PBEsol run on Ag3Cu4 [R3], Pd-on-Cu substitution (PdCu) (site 1 of 2), 1/16 substitution finished: substitution energy = -0.43 eV
r2SCAN run on KTiF2Cl2 [P4/mmm], neutral missing K atom (VK), cell size N_atoms = 24 finished: mean outward NN displacement Δr around the defect = 0.096 Å, maximum change in position of a host atom = 0.097 Å
LDA run on Sn2Mo2S5Se3 [Cm] (remark: doubtful: the gap is so narrow that the bands may be inverted) finished: average electron effective mass = 1.38 m0
PBEsol run on Ti2SbS [R3m], neutral O in an interstitial position (O_i), vs. pure elements, 52 atoms/cell finished: formation enthalpy = -1.70 eV
HSE06 run on Y3Ni2Zn(101) slab [P4/mmm], 12.9 Å slab (remark: doubtful: it includes the strain energy of another functional's geometry) finished: E_surf = 1.42 J/m^2
PBEsol+DMFT run on YVGe [P4/nmm], (100) surface, 7.7 Å film finished: maximum long-time d-shell magnetic moment in the paramagnetic phase = 0.582 Bohr magnetons, instantaneous d-shell moment (maximum over sites) = 2.077 Bohr magnetons, quasiparticle mass enhancement 1/Z = 1.236
HSE06 run on Cs2Tl3I2Br3 [C2/m] finished: average distance between I and its 2 nearest neighbours = 3.423 Å, average distance between Br and its 2 nearest neighbours = 3.344 Å
HSE06 run on Sc6Ru5Ge [Immm], (001) surface, 6.7 Å film finished: vacuum work function = 4.14 eV
HSE06 run on Tl2RuCl2Br4(001) slab [C2/m], 11.7 Å slab finished: total magnetic moment per atom = 0.22 μB per atom
rev-vdW-DF2 run on SrPt6Ga4 [P-6m2], neutral missing Ga atom (VGa) (9-fold site), cell size N_atoms = 33 finished: density of states N(E) averaged over approximately E_F ± 0.4 eV = 0.303 states/eV per atom
PBEsol run on MgAgZn2Se4 [I-42m], neutral Ar interstitial, 32-atom cell, from the pure elements (remark: doubtful: a reported test of magnetic order or of stability may not show what is said of it) finished: formation enthalpy = 1.04 eV
HSE06 run on HfRhNi4 [F-43m], Cu-on-Rh substitution (CuRh), 1/4 substitution finished: density of states N(E) averaged over approximately E_F ± 0.4 eV = 0.575 states/eV per atom
r2SCAN run on Ag9Cu [P4/m], (110) surface, 9.0 Å film (remark: doubtful: the cell, or its vacuum, may be too small for this result) finished: vacuum work function = 4.19 eV
r2SCAN run on ZrNi2Ga, (110) surface slab, roughly 8 Å in thickness, outermost Ga sites occupied by In finished: vacuum work function = 3.92 eV
r2SCAN run on Fe11CoB4 [Pm] finished: ρ_calc = 7.522 g/cm³, average distance from each atom to its closest neighbor = 2.095 Å, a-axis length = 4.338 Å, unit cell dimension b = 6.687 Å, lattice parameter c = 5.454 Å, angle between the a and c axes of the conventional cell = 90.82 deg
r2SCAN-L run on L12 VCo3, Pd-on-Co substitution (Pd_Co), 1/24 substitution (remark: doubtful: it includes the strain energy of another functional's geometry) finished: substitution energy = 0.48 eV
HSE06 run on SnGeSi10 [P3m1], Mg substituting for Sn, 1 in 4 finished: calculated electronic gap between occupied and empty levels = 0.000 eV
PBEsol run on Pt3Ag5(110) slab [P4/mmm], 7.9 Å slab finished: vacuum work function = 4.77 eV
HISS run on MgCdZnSe3(10-10) slab [P6_3mc], 7.2 Å slab finished: calculated direct band gap = 3.024 eV
SevenNet-l3i5+D3(BJ) (machine-learned potential) run on AgBi2O3F [P2_1/m] finished: bulk modulus = 56 GPa
PBEsol run on stannite Ag2CdGeSe4 [I-42m], Ni-on-Ag substitution (NiAg), 1/10 substitution finished: calculated electronic gap between occupied and empty levels = 0.000 eV
r2SCAN run on TiNb2Mo3 [Cmm2] finished: a-axis length = 3.194 Å, unit cell dimension b = 4.541 Å, lattice parameter c = 13.66 Å, ρ_calc = 8.738 g/cm³, average distance from each atom to its closest neighbor = 2.726 Å, closest atom–atom distance = 2.694 Å
HSE06+SOC run on alpha-arsenic selenide finished: calculated maximum bandgap in the neighbourhood of the Fermi energy = 2.079 eV, calculated electronic gap between occupied and empty levels = 2.079 eV [measured: optical gap 2.0 eV (monoclinic, single crystal, 10 K, direct-transition fit to absorption edge)]
r2SCAN run on MnPt3 [P6_3/mmc] finished: a-axis length = 5.516 Å, lattice parameter c = 9.106 Å, ρ_calc = 17.72 g/cm³, average distance from each atom to its closest neighbor = 2.751 Å, closest atom–atom distance = 2.740 Å
r2SCAN run on PbTe (lead(II) telluride) [P6_3/mmc], (11-20)-oriented surface, 11.2 Å slab finished: E_surf = 0.37 J/m^2
HSE06 run on Nb3Au2 [I4/mmm], W-on-Nb substitution (WNb) (next to 2 Au and 12 Nb), 6.67% W doping finished: density of states N(E) averaged over approximately E_F ± 0.4 eV = 0.477 states/eV per atom
PBEsol run on Sr2TeSeV4O16 [C2/m] finished: median energy of optical transitions = 5.517 eV
PBEsol run on RbNaMgO2, (001) surface slab, slab thickness of about 9 Å, indexed in the ordered cell, Rb atoms nearest the surface replaced with K finished: valence band maximum below the vacuum level = 3.72 eV
PBEsol run on Zr2N2Te(11-20) slab [P6_3/mmc], 5.5 Å slab finished: valence band maximum below the vacuum level = 5.37 eV
HSE06 run on IrSn [P-3m1], Cd-on-Ir substitution (CdIr), 1/18 substitution finished: substitution energy = 0.56 eV
r2SCAN0 run on InGaO3 II, Cr-on-In substitution (CrIn), 1/6 substitution (remark: doubtful) finished: calculated maximum bandgap in the neighbourhood of the Fermi energy = 4.340 eV [measured: undoped InGaO3 (β-Ga2O3 type, C2/m): band gap 3.3 eV (approximate)]
r2SCAN run on SrAuP [P-6m2] finished: density of states N(E) averaged over approximately E_F ± 0.4 eV = 0.163 states/eV per atom